DFT results

Calculations on Hf2ZnN in Cmcm (face: (0 1 0)) with DFT (r2SCAN) yield a Wulff-averaged surface energy of 1.86 J/m², a Wulff area ratio A_{hkl}/A_total for the dominant form of 29 %, a degree of flatness of the equilibrium particle shape of 1.13, an elongation ratio of the Wulff shape of 1.02, a particle sphericity from the Wulff construction of 0.93 and a nanoparticle formation energy (size 5 nm) of -0.869 eV/atom.

Calculations on B2 VFe(1 1 0) with DFT (r2SCAN) (remark: on (110), nearest to Fe) yield a r2SCAN activation energy for N2 dissociation from the gas phase of 0.05 eV.

Calculations on Er3InS6 in Pnnm with DFT (r2SCAN) yield a D_calc of 6.45 g/cc and a ΔE vs. competing phases of 23 meV per atom.

With DFT (r2SCAN), we obtain for the neutral carbon vacancy in Zr2NbC3 in P-3m1 a net moment change per monovacancy (ΔM_vac) of 0.00 Bohr magnetons.

With DFT (r2SCAN), we obtain for Mg2Pt3In in Cmmm a total magnetic moment per atom of 0.00 μB per atom.

With r²SCAN+rVV10, we obtain for Hg3ZnS4 in I-42m a D_calc of 6.93 g/cc, a ΔE vs. competing phases of 38 meV per atom and an E_coh of 2.40 eV/atom.

Calculations on HfSnS3 in Pnma (start: r²SCAN) with G₀W₀@r²SCAN yield a minimum over k of Ec(k) − Ev(k) in r2SCAN-based G0W0 of 1.70 eV and an Eg,dir − Eg (G0W0 on r2SCAN) of 0.01 eV.

With r²SCANh, we obtain for NiAu8Sc7S16 in C2/m a largest site-resolved magnetic moment of 1.10 Bohr magnetons and a magnetisation μ0M of 0.02 T.